{"formula": "wurtzite gallium mononitride", "sg": "P6₃mc, No. 186", "case": "silver incorporated on the gallium sublattice, charge 0, spin 1, about Cs symmetry, nucleus: Ga with 4 N at 1.92 to 1.96 Å, 3.86 Å from the atom with the most spin, mean of 2 alike", "xc": "HSE06", "⁶⁹Ga quadrupole coupling constant [MHz]": 5.67, "electric field gradient asymmetry parameter": 0.75, "Voronoi atomic spin population ρ [electrons]": 0.003, "s-projected spin magnetization within the atom's PAW sphere [electrons]": -0.001, "integrated d spin density inside the atomic PAW sphere [electrons]": 0.004}
{"formula": "beta-gallium sesquioxide", "case": "beryllium–silicon defect pair (Be_Ga–Si_Ga), charge +1, spin 1/2, on the Ga site with 4 O at a mean 1.84 Å and the Ga site with 4 O at a mean 1.84 Å, about Cs symmetry, nucleus: Ga with 6 O at 1.90 to 2.06 Å, 2.06 Å from the atom with the most spin, mean of 2 alike", "xc": "DD-PBE0 on HSE06 geometries", "⁶⁹Ga quadrupole coupling constant [MHz]": -18.9, "Voronoi atomic spin population ρ [electrons]": -0.006}